Simulation summary

r2SCAN-L run on monoclinic Y2ScC (No. 15) (remark: doubtful: it includes the strain energy of another functional's geometry) finished: energy of formation = -0.3 eV/atom
PET-MAD-S 1.6 (machine-learned potential) run on cubic NbV2 (No. 227), neutral missing Nb atom, in the niobium-rich limit, using a cell of 24 atoms finished: defect formation energy = 5.0 eV
HSE06 run on cubic ScRhCuAl (No. 216), (110) face, slab thickness = 10.9 Å finished: density of states within about 0.2 eV of the Fermi level = 0.469 states/eV per atom
r2SCAN run on M-type gadolinium tantalate (No. 15), (010) face, slab thickness = 16.5 Å finished: ionization energy = 7.3 eV